Calculated properties

When Zn2ScSn (P4/mmm) is calculated with DFT (PBEsol), the c13 is 46.50 GPa, the c33 is 138.9 GPa, the c44 is 56.76 GPa, the Drude ħω_p (rms average over x, y and z) is 5.467 eV, the intraband plasma energy for polarisation parallel to the basal plane is 5.546 eV and the unscreened plasma frequency along c is 5.305 eV.
When Zr2InN (R-3m) is calculated with DFT (r2SCAN) (remark: without LO-TO splitting), the highest optical phonon frequency at Γ is 506 cm^-1.